Compound & System & Theory & Remark & Result \\
\hline
V_O with H and F added, near the amorphous HfO2/amorphous In2O3 interface & distance from interface 1 into the amorphous HfO2: 0.0 Å & HSE06 & one site in one model; a lower structure may be missing; not checked against measurements & ΔE of passivation exchanging atoms with molecular H2 and F2 (negative means exothermic), E_F = midgap of amorphous In2O3 -5.57 eV; passivation reaction energy (negative if exothermic) from HF (Fermi level at mid-gap of amorphous In2O3) -2.67 eV \\
an O vacancy with added H and F near the interface of amorphous SiO2 on amorphous InGaZnO4 & 5.6 Å into the amorphous SiO2 from interface 1 & r2SCAN & one site in one model; not checked against measurements & ΔE of passivation exchanging atoms with molecular H2 and F2 (negative means exothermic), E_F = midgap of amorphous InGaZnO4 -5.02 eV; passivation reaction energy (negative if exothermic) from HF (Fermi level at mid-gap of amorphous InGaZnO4) -2.20 eV \\